According to PBEsol, NaLaZn3CdP4 (Pm) has a reciprocal of the direction-averaged inverse hole effective mass of 0.288 m0 and an energy of mixing ΔE_mix (reference states: NaLaCd4P4 and NaLaZn4P4, both in space group P2/m) of 21.79 meV atom⁻¹.
According to r2SCAN, 2H-MoTe2 (P63/mmc) (remark: doubtful) has a reciprocal of the direction-averaged inverse hole effective mass of 1.365 m0.
At the LDA level, La2GaAlO6 (No. 148) (remark: doubtful) shows a reciprocal of the direction-averaged inverse hole effective mass of 1.224 m0.
At the mBJ level, MgZn3O4 (No. 6) shows a reciprocal of the direction-averaged inverse hole effective mass of 1.243 m0.